- InNi5EuAs2 [P4/mmm]: r2SCAN shear modulus of elasticity 37 GPa, Young's modulus 100 GPa
- V2CrBC2 [Cmcm]: r2SCAN shear modulus of elasticity 196 GPa, Young's modulus 475 GPa
- cubic ZrMgF6: r2SCAN shear modulus of elasticity 39 GPa, Young's modulus 102 GPa
- Hf2Si2SeS [P4/nmm]: r2SCAN shear modulus of elasticity 73 GPa, Young's modulus 180 GPa
- Hf2Fe2In [P4/mbm]: r2SCAN shear modulus of elasticity 60.3 GPa, Young's modulus 155 GPa
- In2Rh3Y [P-3m1], ISPIN = 1: r2SCAN shear modulus of elasticity 62 GPa, Young's modulus 164 GPa
- Th(SO4)2 [I-4m2]: r2SCAN shear modulus of elasticity 28 GPa, Young's modulus 77 GPa
- NiMoSi [Cmcm]: r2SCAN shear modulus of elasticity 146 GPa, Young's modulus 370 GPa
- Al3PdNi2Zr3 [P-62m]: r2SCAN shear modulus of elasticity 62 GPa, Young's modulus 164 GPa
- PdUO4 [P21/c]: r2SCAN shear modulus of elasticity 41 GPa, Young's modulus 109 GPa
- La2O2(CN2) [P-3m1]: r2SCAN shear modulus of elasticity 20 GPa, Young's modulus 55 GPa
- NiAs-type TiSb [P63/mmc]: PBE shear modulus of elasticity 45 GPa, Young's modulus 116 GPa